Calculated properties

| formula | system | theory | remark | result |
|---|---|---|---|---|
| saddle point for H migration into the Sc-terminated (010) surface of ScSi | axes c < a < b, 1.7 H atoms/nm², between its most stable site on the surface and that up to 2.15 Å deep | rev-vdW-DF2 | - | height of H relative to the top atomic plane of the clean surface -1.10 angstrom; closest hydrogen–silicon contact distance 1.75 angstrom; closest hydrogen–scandium contact distance 1.82 angstrom; H Bader charge -0.69 e |
| H_Cu in CuAl₂(001) (θ phase, Al-terminated, site depth 3.5 Å) | H sits at the side of the vacancy, whose formation is included | rev-vdW-DF2 | - | height of H relative to the top atomic plane of the clean surface -2.87 angstrom; H displacement from the ideal lattice site 1.12 angstrom; closest hydrogen–copper contact distance 1.75 angstrom; closest hydrogen–aluminum contact distance 1.86 angstrom; H Bader charge -0.68 e; max. host atom displacement 0.40 angstrom |
| one hydrogen atom incorporated on the aluminum sublattice of Al₃Sc at 4.9 Å below the Al/Sc-terminated (111) face | H sits at the side of the vacancy, whose formation is included | rev-vdW-DF2 | - | height of H relative to the top atomic plane of the clean surface -3.90 angstrom; H displacement from the ideal lattice site 1.39 angstrom; closest hydrogen–aluminum contact distance 1.82 angstrom; closest hydrogen–scandium contact distance 2.10 angstrom; H Bader charge -0.75 e; max. host atom displacement 0.16 angstrom |
| transition state for H diffusion into Cu(110) | θ_H = 1.8 atoms/nm², between the lowest energy minima in the depth ranges 0–2.15 Å and 2.15–4.3 Å | rev-vdW-DF2 | - | height of H relative to the top atomic plane of the clean surface -4.46 angstrom; closest hydrogen–copper contact distance 1.61 angstrom; H Bader charge -0.22 e |
| H at a subsurface interstitial site of the Co/Si-terminated CoSi(100) surface | most favorable subsurface site in the top 2.15 Å for the most weakly adsorbed atom at a coverage of 10.3 H atoms per nm² (8 per supercell), the rest left on the surface | rev-vdW-DF2 | metastable, as a structure with two adatoms bonded lies lower | height of H relative to the top atomic plane of the clean surface -1.24 angstrom; closest hydrogen–cobalt contact distance 1.60 angstrom; r(H···H) to the closest other H in the layer 2.68 angstrom; H Bader charge -0.23 e |
| hydrogen atom adsorbed on the (0001) surface of ruthenium | weakest-bound H at 10.5 atoms/nm² (6/cell), most stable site, others still adsorbed | rev-vdW-DF2 | metastable, as a structure with another adatom moved lies lower | height of H relative to the top atomic plane of the clean surface 1.11 angstrom; closest hydrogen–ruthenium contact distance 1.88 angstrom; r(H···H) to the closest other H in the layer 2.72 angstrom; H Bader charge -0.22 e |
| the transition state for diffusion of H into the Si-terminated IrSi(011) surface | axes b < a < c, 1.3 H atoms/nm², between its most stable site on the surface and that up to 2.15 Å deep | rev-vdW-DF2 | - | height of H relative to the top atomic plane of the clean surface -0.59 angstrom; closest hydrogen–iridium contact distance 1.74 angstrom; closest hydrogen–silicon contact distance 1.78 angstrom; H Bader charge -0.30 e |
| atomic H on the ferromagnetic Ni(111) surface | 2.1 H atoms/nm², most stable site | rev-vdW-DF2 | - | height of H relative to the top atomic plane of the clean surface 0.95 angstrom; closest hydrogen–nickel contact distance 1.70 angstrom; H Bader charge -0.22 e; change in the slab's magnetic moment -0.4 μB |
| subsurface interstitial H under the ferromagnetic Co(0001) surface | 2.1 H atoms/nm², lowest-energy site within 2.15 Å below the surface | rev-vdW-DF2 | - | height of H relative to the top atomic plane of the clean surface -0.90 angstrom; closest hydrogen–cobalt contact distance 1.75 angstrom; H Bader charge -0.23 e; change in the slab's magnetic moment -0.6 μB |
| atomic hydrogen incorporated interstitially just below the Si-terminated (101̄2) facet of TaSi₂ | 1.0 hydrogen atoms per nm², in the most stable of the sites lying 2.15 to 4.3 Å under the surface | rev-vdW-DF2 | - | height of H relative to the top atomic plane of the clean surface -3.49 angstrom; closest hydrogen–silicon contact distance 1.90 angstrom; closest hydrogen–tantalum contact distance 1.91 angstrom; H Bader charge -0.52 e |
| subsurface interstitial H under the Si-terminated tetragonal MoSi2(112) surface | the most weakly bound atom of an adsorbed layer of 9.7 H atoms/nm² (8 per cell), with the others left on the surface, most stable site 2.15 to 4.3 Å deep | rev-vdW-DF2 | - | height of H relative to the top atomic plane of the clean surface -3.52 angstrom; closest hydrogen–silicon contact distance 1.78 angstrom; closest hydrogen–molybdenum contact distance 1.84 angstrom; r(H···H) to the closest other H in the layer 4.64 angstrom; H Bader charge -0.54 e |
| subsurface interstitial H under the Al/Rh-terminated RhAl(110) surface | 1.3 H atoms/nm², most stable site 2.15 to 4.3 Å deep | rev-vdW-DF2 | - | height of H relative to the top atomic plane of the clean surface -2.98 angstrom; closest hydrogen–rhodium contact distance 1.64 angstrom; closest hydrogen–aluminum contact distance 1.95 angstrom; H Bader charge -0.38 e |